a 5-atom Zn cluster on α-cristobalite SiO2(101) with 4.9 F per nm² (unreacted with the surface) was studied in DFT-PBEsol (remark: the same calculation in r2SCAN+rVV10 missed its lab check; a larger cell may hold a lower, longer shape; the flat form isn't level), where its energy of the heaped or upright form less the flat-lying form equals -0.61 eV.

an adsorbed niobium cluster of 5 atoms on the clean Ta-terminated θ-TaN(0001) surface (without surface reaction) was studied in RPBE (remark: the same calculation in r2SCAN+rVV10 missed its lab check), where its energy of the heaped or upright form less the flat-lying form equals 1.12 eV.

Mn_6 cluster on the clean RuO2(110) surface (without surface reaction) was studied in r2SCAN+rVV10 (remark: this method missed its lab check; a larger cell may hold a lower, longer shape; rests on an intact structure that is metastable against reacting with the surface; the slab's magnetism may be an artefact), where its energy of the heaped or upright form less the flat-lying form equals 1.43 eV.

a 2-atom Re cluster on monolayer 1T-HfS2 (unreacted with the surface) was studied in HSE06+D3(BJ)//r2SCAN+rVV10 (remark: the same calculation in r2SCAN+rVV10 missed its lab check; rests on an intact structure that is metastable against reacting with the surface; its magnetic state differs between methods; the flat form isn't level), where its energy of the heaped or upright form less the flat-lying form equals 0.04 eV.

Within RPA@PBEsol//r2SCAN+rVV10, a 6-atom Sn cluster on monolayer h-BN (unreacted with the surface) (remark: not checked against measurements; its convergence wasn't tested) is found to have an energy of the heaped or upright form less the flat-lying form of -1.49 eV.

Fe 2-atom cluster supported on TiN(111) with a complete NH layer occupying the next layer of N sites (without surface reaction) was studied in r2SCAN+rVV10 (remark: this method missed its lab check; rests on an intact structure that is metastable against reacting with the surface; its magnetic state differs between methods; an idealized termination), where its energy of the heaped or upright form less the flat-lying form equals 0.95 eV.

Within r2SCAN+rVV10, a 4-atom Bi cluster on Ru(0001) covered by a full monolayer of H in fcc hollow sites (without surface reaction) (remark: this method missed its lab check) is found to have an energy of the heaped or upright form less the flat-lying form of 1.54 eV.

Within DFT-PBEsol, the Au_n cluster (n = 6) adsorbed on a 1T-phase PtSe2 monolayer (without surface reaction) (remark: the same calculation in r2SCAN+rVV10 missed its lab check; the flat form isn't level) is found to have an energy of the heaped or upright form less the flat-lying form of -0.01 eV.

Within RPBE, Fe5/Ag(111) (without surface reaction) (remark: the same calculation in r2SCAN+rVV10 missed its lab check) is found to have an energy of the heaped or upright form less the flat-lying form of -0.63 eV.

a cluster of 4 Mn atoms on the clean β-Mo2N(001) surface (without surface reaction) was studied in RPBE (remark: the same calculation in r2SCAN+rVV10 missed its lab check; its magnetic state differs between methods), where its energy of the heaped or upright form less the flat-lying form equals 0.93 eV.

a 5-atom Sn cluster on bare TaC(100) (unreacted with the surface) was studied in DFT-PBEsol (remark: the same calculation in r2SCAN+rVV10 missed its lab check; a larger cell may hold a lower, longer shape), where its energy of the heaped or upright form less the flat-lying form equals 0.75 eV.

a 3-atom Mg cluster on β-Si3N4(10-10) with 4.5 NH2 and 4.5 NH per nm² (unreacted with the surface) was studied in DFT-PBEsol (remark: the same calculation in r2SCAN+rVV10 missed its lab check; the flat form isn't level), where its energy of the heaped or upright form less the flat-lying form equals 0.15 eV.

Sn_6 cluster on the clean ZrN(100) surface (without surface reaction) was studied in DFT-PBEsol (remark: the same calculation in r2SCAN+rVV10 missed its lab check; the flat form isn't level), where its energy of the heaped or upright form less the flat-lying form equals 0.06 eV.

Within HSE06+D3(BJ)//r2SCAN+rVV10, the m-WO3(001)-supported W_4 cluster (bare support) (without surface reaction) (remark: the same calculation in r2SCAN+rVV10 missed its lab check; may include a change of the surface itself; an atom lies within the surface; rests on an intact structure that is metastable against reacting with the surface; the program warned about an electronic state) is found to have an energy of the heaped or upright form less the flat-lying form of 0.22 eV.

a 6-atom Zn cluster on monolayer 1T-SnS2 (unreacted with the surface) was studied in r2SCAN+rVV10 (remark: this method missed its lab check; the flat form isn't level), where its energy of the heaped or upright form less the flat-lying form equals 0.02 eV.

Within rev-vdW-DF2, a 6-atom Ir cluster on bare monoclinic ZrO2(-111) (unreacted with the surface) (remark: the same calculation in r2SCAN+rVV10 missed its lab check) is found to have an energy of the heaped or upright form less the flat-lying form of -0.03 eV.